Within rev-vdW-DF2, SiClOH adsorbed on Si-terminated tetragonal MoSi2(112) is found to have a nearest-neighbour distance from adsorbate Si to surface Si of 2.30 Å, a shortest adsorbate-to-substrate Si–Mo bond distance of 2.51 Å, an intra-adsorbate O–H bond length of 0.97 Å, an intra-adsorbate O–Si bond length of 1.66 Å and an intra-adsorbate Si–Cl bond length of 2.11 Å. SiH3F adspecies on the Si termination of C54 TiSi2(111) was studied in rev-vdW-DF2 (remark: some starts fell apart, so it may be short-lived), where its nearest-neighbour distance from adsorbate Si to surface Si equals 2.80 Å, its shortest adsorbate-to-substrate Si–Ti bond distance equals 2.80 Å, its shortest adsorbate-to-substrate H–Ti bond distance equals 1.84 Å, its intra-adsorbate F–Si bond length equals 1.63 Å and its d_max(Si-H) within the adsorbate equals 1.68 Å.